At the DFT (LDA) level, TiMoS2Te2 (P-6m2) shows a density of states within about 0.2 eV of the Fermi energy of 0.730 states/eV per atom.
At the rev-vdW-DF2 level, Al6 S1 Se3 Te2 (P3m1, trigonal) ((0001) in-plane biaxial strain of +1%) shows a calculated Eg (direct) of 1.201 eV.